Computed values

Ru_i in amorphous SrTiO3 (charge q = 0, average of all cells) was studied in PBEsol on r2SCAN geometries (remark: not checked against measurements; a learned potential made the glass; a lower path may be missing), where its barrier to migrate 10 Å from its lowest site equals 2.85 eV.
an extra Ag atom in hydrogenated amorphous carbon (a-C:H) with 36% H (charge 0, mean over cells) was studied in HSE06 on r2SCAN geometries (remark: not checked against measurements; the glass is a bond-switching model; charge or spin leaves the guest in some cells; an electronic state is unsure; may be too low, as a lower state was found; a lower path may be missing), where its barrier to migrate 10 Å from its lowest site equals 1.34 eV.
Within r2SCAN+rVV10 on r2SCAN geometries, In_i in amorphous In2O3 (charge q = +3, average of all cells) (remark: not checked against measurements; a learned potential made the glass; may be too low, as a lower state was found) is found to have a barrier to migrate 10 Å from its lowest site of 1.98 eV.
Within DD-PBE0 on r2SCAN geometries, an interstitial Ag in organosilicate glass (SiCOH), CH3/Si = 1/3 (charge q = 0, average of all cells) (remark: not checked against measurements; the glass is a bond-switching model; a lower path may be missing) is found to have a barrier to migrate 10 Å from its lowest site of 0.53 eV.
Within DD-PBE0 on r2SCAN geometries, La_i in amorphous ZrO2 (charge q = +3, average of all cells) (remark: not checked against measurements; a learned potential made the glass; a lower path may be missing) is found to have a barrier to migrate 10 Å from its lowest site of 6.09 eV.
an extra Co atom in ordinary-density amorphous SiO2 built by bond switching (charge q = +1, average of all cells) was studied in PBEsol on r2SCAN geometries (remark: not checked against measurements; the glass is a bond-switching model), where its barrier to migrate 10 Å from its lowest site equals 0.86 eV.
Li_i in amorphous HfSiO4 (charge q = +1, average of all cells) was studied in PBEsol on r2SCAN geometries (remark: not checked against measurements; a learned potential made the glass), where its barrier to migrate 10 Å from its lowest site equals 0.91 eV.
Within r²SCAN, In_i in amorphous Zr2Al2O7 (charge q = +3, average of all cells) (remark: not checked against measurements; a learned potential made the glass; a lower path may be missing) is found to have a barrier to migrate 10 Å from its lowest site of 4.01 eV.
K_i in amorphous HfAl2O5 (charge q = +1, average of all cells) was studied in HSE06 on r2SCAN geometries (remark: not checked against measurements; a learned potential made the glass; the glass settles at the lowest site, which raises the barrier; a lower path may be missing), where its barrier to migrate 10 Å from its lowest site equals 3.55 eV.
amorphous silicon oxycarbide with 9% C and without H, containing one interstitial Y atom (charge q = +1, average of all cells) was studied in HSE06 on r2SCAN geometries (remark: not checked against measurements; the glass is a bond-switching model; charge or spin leaves the guest in some cells; an electronic state is unsure; a lower path may be missing), where its barrier to migrate 10 Å from its lowest site equals 3.62 eV.
Within r2SCAN+rVV10 on r2SCAN geometries, an extra Pd atom in hydrogenated amorphous silicon carbonitride (SiCN:H) with 39% H (charge 0, mean over cells) (remark: not checked against measurements; the glass is a bond-switching model) is found to have a barrier to migrate 10 Å from its lowest site of 1.61 eV.
Within PBEsol on r2SCAN geometries, Co_i in amorphous La2O3 (charge q = +1, average of all cells) (remark: not checked against measurements; a learned potential made the glass; the glass settles at the lowest site, which raises the barrier; a lower path may be missing) is found to have a barrier to migrate 10 Å from its lowest site of 2.45 eV.